1. clean Cu(100), MoCl5 adsorbed, A = 1.01 nm² per cell: r2SCAN+rVV10 shortest Cl–Cu distance between the molecule and the surface (Cl in the molecule, Cu in the surface) 2.28 Å, shortest Mo–Cu distance between the molecule and the surface (Mo in the molecule, Cu in the surface) 2.75 Å, maximum fractional increase in the molecule's Mo-Cl bond length upon adsorption 14 %, Bader charge of the adsorbate -1.25 e